Simulation summary

| Crystal | Space group | Case | Functional | Remark | Result |
|---|---|---|---|---|---|
| TiN(111)/monoclinic HfO2(001)/TiN(111) capacitor | - | O atom (bonded to 3 Hf at 2.05 to 2.11 Å; 2.5 Å from the defect's centre; 3.3 Å into the monoclinic HfO2(001) from the electrode's outer plane) at interstitial O (0.9 Å outside the electrode's outer plane) in a stack | PBEsol ΔSCF on r²SCAN geometries | atoms' shifts narrowly missed their lab check; one small model of the interface; the shift's zero is unsure by a few tenths of an eV | ΔBE(O 1s) vs. the defect-free m-HfO2(001) mean at 3–5.5 Å from the metal -0.23 eV; O 1s core-level shift in the initial-state approximation, referenced to the average over sites 3–5.5 Å from the metal in defect-free m-HfO2(001) -0.23 eV; O 1s ΔBE, final-state part (ref. mean line 3–5.5 Å from the metal in defect-free m-HfO2(001)) 0.00 eV |
| amorphous In-Ga-Zn oxide (In:Ga:Zn = 3:2:1) | - | O atom (neighbours Ga at 1.81 Å (which has 4 O), Ga at 1.88 Å (5 O), In at 2.10 Å (6 O); 3.45 Å from the defect) at an O vacancy holding one H (charge +1; as H on metal; the missing O was bonded to 3 In and 1 Ga; nearest metals In at 2.1 Å, In at 2.3 Å, In at 2.3 Å, Ga at 2.4 Å and Ga at 3.7 Å) | HSE06 ΔSCF on r²SCAN geometries | not checked against measurements; a learned potential made the glass; without the cell's charged background, about 0.2 eV higher per unit of positive charge | O 1s XPS binding energy shift vs. the mean over O atoms in the defect-free film -0.82 eV |
| clean W(110) | - | O atom (in C3NiO3; bonded to C, and to W of the surface; one of 2 alike) of the adsorbed product of the step Ni(CO)4 → Ni(CO)3* + CO*, θ = 0.88 nm⁻² | r²SCAN ΔSCF on r²SCAN+rVV10 geometries | not checked against measurements; the product may have lower forms | O 1s BE shift (after adding the work function of the surface without adsorbates, reference: O attached to C in Ni(CO)4 vapor) -4.70 eV; O 1s BE shift, initial-state part (adsorbate-free surface WF added, reference: O bonded to C in gas-phase Ni(CO)4) -1.07 eV; electronic relaxation part of the work-function-corrected oxygen 1s XPS shift vs. O attached to C in Ni(CO)4 vapour (Φ of the adsorbate-free surface added) -3.63 eV |
| amorphous oxide with a metal composition of In:Ga:Zn = 1:1:4 | - | O atom (neighbours Zn at 1.92 Å (which has 4 O), Zn at 1.97 Å (4 O), Zn at 2.03 Å (3 O), Zn at 2.04 Å (4 O); 3.44 Å from the defect) at an O vacancy (charge 0; the missing O was bonded to 4 Zn; nearest metals Zn at 1.6 Å, Zn at 1.9 Å, Zn at 1.9 Å, Zn at 3.0 Å and In at 3.6 Å) | HSE06 ΔSCF on r²SCAN geometries | not checked against measurements; a learned potential made the glass | O 1s XPS binding energy shift vs. the mean over O atoms in the defect-free film 0.17 eV |
| hydroxylated monoclinic (-111) HfO2 with surface densities of 2.3 × 10¹⁴ cm⁻² terminal OH, 2.3 × 10¹⁴ cm⁻² bridging OH and 2.3 × 10¹⁴ cm⁻² H2O | - | O atom (in C5H7O2; bonded to C, and to Hf of the surface) of reacted acetylacetone (enol) (split into C5H7O2 (on Hf) and H (on O)), θ = 0.76 nm⁻² | PBEsol ΔSCF on r²SCAN+rVV10 geometries | not checked against measurements; other products may be lower | O 1s core-electron binding energy (CEBE) shift referenced to O attached to C in an isolated Hacac molecule -0.88 eV |
| amorphous oxide with a metal composition of In:Ga:Zn = 2:1:3 | - | O atom (neighbours Ga at 1.81 Å (which has 3 O), Ga at 1.88 Å (5 O), In at 2.12 Å (5 O); 2.1 Å from the defect) at an O vacancy with one H 3.6 Å away (charge -1; as H on metal; the missing O was bonded to 1 In, 2 Ga and 1 Zn; the metals nearest to the vacant site are Ga at 1.3 Å, In at 1.7 Å, Zn at 2.7 Å, Ga at 3.1 Å and Zn at 3.3 Å) | HSE06 ΔSCF on r²SCAN geometries | not checked against measurements; a learned potential made the glass; metals trap two of the electrons, and in HSE06 such forms are almost never as stable as charge +1; without the cell's charged background, about 0.2 eV higher per unit of positive charge | O 1s XPS binding energy shift vs. the mean over O atoms in the defect-free film -0.15 eV |
| zinc-blende InP | F-43m | O on P's site next to Si on In's site, charge +2, atom: O with 1 Si at 1.63 Å and 1 In at 2.26 Å, part of the defect | PBEsol ΔSCF on r²SCAN geometries | such values missed their lab check; one k-point can split like atoms by about 0.3 eV | O 1s binding energy minus that of oxygen substituting for phosphorus in charge state +1 0.16 eV |
| amorphous Al2O3 film on amorphous SiO2 | - | O atom (bonded to 3 Al at 1.78 to 1.94 Å; 3.5 Å from the defect's centre; 3.7 Å into the amorphous Al2O3 from the other interface) at an O vacancy (charge 0; 4.4 Å into the amorphous Al2O3 from the interface) in a stack | PBEsol ΔSCF on HSE06 geometries | atoms' shifts narrowly missed their lab check; one small model of the interface; includes a wider rearrangement of the stack; atoms move off their sites | O 1s chemical shift from the average binding energy in the bulk-like region of the amorphous Al2O3 in the absence of the defect 0.20 eV; O 1s binding energy shift due to initial-state effects, relative to the line averaged over the interior of the amorphous Al2O3 before the defect is introduced 0.30 eV; final-state relaxation component of the oxygen 1s photoemission shift from the average line inside the amorphous Al2O3 before the defect is introduced -0.10 eV |